Compound; Symmetry; Theory; Mean atomic volume [Å3/atom]
Ca6Mg2N; Fm-3m; r2SCAN; 30.7